Simulation summary

With DFT-HSE06, we obtain for scandium replacing hafnium in hafnon (hafnium silicate) (charge 0, spin 1/2, about C1 symmetry, nucleus: O with 1 Si at 1.61 Å and 2 Hf at 2.12 to 2.26 Å, 2.63 Å from the atom with the most spin) (remark: a lower, rearranged state exists) a principal component of A(¹⁷O) with the smallest absolute value of 4.92 MHz, a ¹⁷O A-tensor eigenvalue of intermediate magnitude of 5.02 MHz, a ¹⁷O principal hyperfine coupling constant (largest in magnitude) of -16.3 MHz and a core-polarisation term of the isotropic ¹⁷O HFCC of 5.76 MHz. With DFT-HSE06, we obtain for platinum replacing zirconium in m-zirconia (charge -3, spin 1/2, about C1 symmetry, nucleus: O with 2 Zr at 1.98 to 2.09 Å and 1 Pt at 2.02 Å, 2.02 Å from the atom with the most spin) (remark: this charge is never the stable one) a principal component of A(¹⁷O) with the smallest absolute value of -19.6 MHz, a ¹⁷O A-tensor eigenvalue of intermediate magnitude of -20.2 MHz, a ¹⁷O principal hyperfine coupling constant (largest in magnitude) of -27.3 MHz and a core-polarisation term of the isotropic ¹⁷O HFCC of 1.07 MHz. Calculations on the yttrium-hydrogen pair (Y_Zr–Hᵢ) in ordered Hf₀.₅Zr₀.₅O₂ (Pc) (polar orthorhombic phase, Hf and Zr in alternate (001) planes, charge -1, spin 1/2, about C1 symmetry, nucleus: O with 2 Hf at 2.13 to 2.28 Å and 2 Zr at 2.14 to 2.21 Å, 2.21 Å from the atom with the most spin) with DFT-HSE06 (remark: this charge is never the stable one) yield a principal component of A(¹⁷O) with the smallest absolute value of -4.28 MHz, a ¹⁷O A-tensor eigenvalue of intermediate magnitude of -5.21 MHz, a ¹⁷O principal hyperfine coupling constant (largest in magnitude) of -23.2 MHz and a core-polarisation term of the isotropic ¹⁷O HFCC of 3.88 MHz. Calculations on the germanium-sulfur pair (Ge_Si–S_O) in α-quartz silica (charge -1, spin 1/2, about C1 symmetry, nucleus: O with 1 Si at 1.59 Å and 1 Ge at 1.84 Å, 1.84 Å from the atom with the most spin) with DFT-HSE06 (remark: a lower, rearranged state exists) yield a principal component of A(¹⁷O) with the smallest absolute value of -102 MHz, a ¹⁷O A-tensor eigenvalue of intermediate magnitude of -102 MHz, a ¹⁷O principal hyperfine coupling constant (largest in magnitude) of -174 MHz and a core-polarisation term of the isotropic ¹⁷O HFCC of 18.3 MHz. Calculations on gold replacing germanium in rutile germanium dioxide (P4₂/mnm) (charge -1, spin 1, about D2h symmetry, nucleus: O with 2 Ge at 1.82 to 1.84 Å and 1 Au at 2.08 Å, 2.08 Å from the atom with the most spin, mean of 4 alike) with DFT-HSE06 yield a principal component of A(¹⁷O) with the smallest absolute value of -36.3 MHz, a ¹⁷O A-tensor eigenvalue of intermediate magnitude of -36.6 MHz, a ¹⁷O principal hyperfine coupling constant (largest in magnitude) of -76.9 MHz and a core-polarisation term of the isotropic ¹⁷O HFCC of 10.4 MHz. With DFT-HSE06, we obtain for the calcium-nitrogen pair (Ca_Al–N_O) in alpha-alumina (R3̄c) (charge -1, spin 1/2, about C1 symmetry, nucleus: O with 4 Al at 1.85 to 1.99 Å, 2.59 Å from the atom with the most spin) a principal component of A(¹⁷O) with the smallest absolute value of -6.60 MHz, a ¹⁷O A-tensor eigenvalue of intermediate magnitude of -6.64 MHz, a ¹⁷O principal hyperfine coupling constant (largest in magnitude) of -27.3 MHz and a core-polarisation term of the isotropic ¹⁷O HFCC of 5.32 MHz. With DFT-HSE06, we obtain for mercury replacing magnesium in rock-salt magnesium oxide (charge -1, spin 1/2, about Oh symmetry, nucleus: O with 6 Mg at 2.10 to 2.11 Å, 3.64 Å from the atom with the most spin, mean of 8 alike) a principal component of A(¹⁷O) with the smallest absolute value of -6.15 MHz, a ¹⁷O A-tensor eigenvalue of intermediate magnitude of -6.15 MHz, a ¹⁷O principal hyperfine coupling constant (largest in magnitude) of -7.03 MHz and a core-polarisation term of the isotropic ¹⁷O HFCC of -0.06 MHz. With DFT-HSE06, we obtain for rhenium replacing zinc in wurtzite zinc oxide (P6₃mc) (charge +3, spin 1, about C3v symmetry, nucleus: O with 1 Re at 1.86 Å and 3 Zn at 2.12 to 2.23 Å, 1.86 Å from the atom with the most spin, mean of 3 alike) a principal component of A(¹⁷O) with the smallest absolute value of 4.17 MHz, a ¹⁷O A-tensor eigenvalue of intermediate magnitude of 6.51 MHz, a ¹⁷O principal hyperfine coupling constant (largest in magnitude) of -18.9 MHz and a core-polarisation term of the isotropic ¹⁷O HFCC of 4.15 MHz.